DFT results

PET-MAD-S 1.6 (machine-learned potential) predicts that rhombohedral CsLi₂ScBr₆ (R3̄, no. 148) has a bulk modulus B_0 of 14 GPa.
SevenNet-0+D3(BJ) (machine-learned potential) predicts that BaS2O6 (R3) has a bulk modulus B_0 of 10 GPa.
GGA-PBEsol predicts that Hf2GaN (P63/mmc) has a bulk modulus B_0 of 171 GPa.
GGA-PBEsol predicts that tetragonal Bi₂O₂ClI (P4mm, no. 99) has a bulk modulus B_0 of 33 GPa.